zircon-type hafnium orthosilicate, Fe at the Hf position (Fe_Hf), total spin moment of 7 μB in the +1 charge state and 6 μB in the 0 charge state, with a metastable structure in the 0 charge state; DD-r2SCAN; charge-state transition level (0/+1) referenced to the VBM 1.17 eV; charge-state transition level (0/+1) under the CBM 7.42 eV
monoclinic hafnia, Ba–vacancy defect pair (Ba_Hf–V_O), at the O site with 3 Hf neighbors (average distance 2.08 Å), spin moment 1 μB in the -1 charge state and 0 μB in the -2 charge state; r²SCAN (remark: this method missed its lab check); charge-state transition level (-2/-1) referenced to the VBM 4.43 eV; charge-state transition level (-2/-1) under the CBM 0.16 eV
IGZO (space group #10), Al–vacancy defect pair (Al_Ga–V_Ga), ordered-cation model, N↑ − N↓ equivalent to 1 μB at q = -2 and 0 μB at q = -3, q = -3 not in its lowest-energy configuration but a metastable one; HISS (remark: this method missed its lab check); charge-state transition level (-3/-2) referenced to the VBM 2.28 eV; charge-state transition level (-3/-2) under the CBM 1.76 eV
P substituting for O in free-standing monolayer BiOCl; r2SCAN+rVV10 + SOC (remark: such values missed their lab check); charge-state transition level (+1/+2) referenced to the VBM 1.59 eV; charge-state transition level (+1/+2) under the CBM 1.25 eV; ε(+2/+1) vs. vacuum -6.14 eV; charge-state transition level (-2/-1) referenced to the VBM 3.31 eV; charge-state transition level (-2/-1) under the CBM -0.47 eV; ε(-1/-2) vs. vacuum -4.42 eV
orthorhombic antimony triselenide (space group #62), vanadium at the Sb position, Wyckoff position 4c, coordinated by 5 Se at an average distance of 2.84 Å; G0W0 from r2SCAN + r2SCAN+rVV10 relaxation energies (remark: less sure for a partly filled d or f shell; a charge may not be stable; not converged with the cell's size; not checked against measurements); charge-state transition level (+1/+2) referenced to the VBM 0.47 eV
HZO (space group #7), Mg–vacancy defect pair (Mg_Hf–V_O), ordered phase of the alloy, minimum-energy defect configuration at each q; r²SCAN (remark: its two charges lie on unlike sites or axes; not checked against measurements); charge-state transition level (-2/-1) referenced to the VBM 3.72 eV; pressure derivative of the (-1/-2) level position above the valence-band maximum -10 meV/GPa; pressure coefficient of the depth of the (-1/-2) charge transition level below the conduction band edge 23 meV/GPa
alpha-Ga2O3 (space group R-3c), interstitial Au; r2SCAN with HSE06 band edges (remark: a lower state may be missing; spin-orbit coupling matters here, and is left out; a charge may not be stable; less sure for a partly filled d or f shell; the host's gap may be too narrow); charge-state transition level (-1/+1) referenced to the VBM 4.29 eV; charge-state transition level (-1/+1) under the CBM 0.35 eV
silicon carbodiimide nitride (space group #41), Rh at the Si position (Rh_Si); HSE06 (remark: less sure for a partly filled d or f shell; the carriers may be the host's own; a charge may not be stable; the host's gap may be too narrow); charge-state transition level (-4/-2) referenced to the VBM 5.27 eV; charge-state transition level (-4/-2) under the CBM 0.51 eV
V_Se–C_Se vacancy–substitution complex, coplanar, in isolated monolayer 2H-MoSe2; HSE06 (remark: the defect holds the carrier little better than the perfect sheet does; such values missed their lab check); charge-state transition level (-2/-1) referenced to the VBM 2.09 eV; charge-state transition level (-2/-1) under the CBM -0.12 eV; ε(-1/-2) vs. vacuum -3.63 eV
MgAl2O4 spinel (space group Fd-3m), interstitial Ti; DD-RSH-CAM (remark: a lower state may be missing; less sure for a partly filled d or f shell; the host's gap may be too wide; this method missed its lab check); charge-state transition level (0/+1) referenced to the VBM 8.59 eV; charge-state transition level (0/+1) under the CBM 0.65 eV; charge-state transition level (-2/0) referenced to the VBM 8.62 eV; charge-state transition level (-2/0) under the CBM 0.62 eV
monoclinic zirconium dioxide (space group #14), C in an interstitial position (C_i), spin state with total moment 1 μB for defect charge +1 and 0 μB for defect charge 0; HSE06 (remark: one charge is never the lowest (negative U)); charge-state transition level (0/+1) referenced to the VBM 3.63 eV; charge-state transition level (0/+1) under the CBM 1.66 eV
silicon, As–F defect pair (As_Si–F_i), spin state with total moment 0 μB for defect charge +2 and 1 μB for defect charge +1; HISS (remark: one charge is never the lowest (negative U); the pair isn't bound at some charges; this method missed its lab check); charge-state transition level (+1/+2) referenced to the VBM 0.95 eV; charge-state transition level (+1/+2) under the CBM 0.47 eV
Al2SbAs (space group #115), Cl in an interstitial position (Cl_i), chemically ordered alloy; r2SCAN+rVV10 with HSE06 band edges (remark: a lower state may be missing; spin-orbit coupling matters here, and is left out); charge-state transition level (-1/+1) referenced to the VBM 0.56 eV; charge-state transition level (-1/+1) under the CBM 0.77 eV
cubic dysprosia, Cl in an interstitial position (Cl_i); G0W0 from r2SCAN + r2SCAN relaxation energies (remark: a lower state may be missing; the guest may have taken a host atom's site; a charge may not be stable; the host's gap may be too narrow; not converged with the cell's size; not checked against measurements; 4f levels left out); charge-state transition level (0/+1) referenced to the VBM 1.68 eV
B-tantala (space group #15), B at the O position (B_O), 8f Wyckoff site, 2 Ta neighbours, mean distance 1.92 Å; r2SCAN with HSE06 band edges + a polaron self-interaction correction (remark: a charge may not be stable; the host's gap is unsure); charge-state transition level (-1/0) referenced to the VBM 4.09 eV; charge-state transition level (-1/0) under the CBM 0.65 eV
cubic La2O3 (space group Ia-3), Sn on La's site, on the 8a site with 6 O neighbours at a mean 2.45 Å; r2SCAN with HSE06 band edges (remark: r2SCAN misplaces the host's 4f levels; the host's gap may be too narrow; this method missed its lab check); charge-state transition level (-1/+1) referenced to the VBM 3.27 eV; charge-state transition level (-1/+1) under the CBM 1.65 eV; charge-state transition level (-3/-1) referenced to the VBM 4.52 eV; charge-state transition level (-3/-1) under the CBM 0.41 eV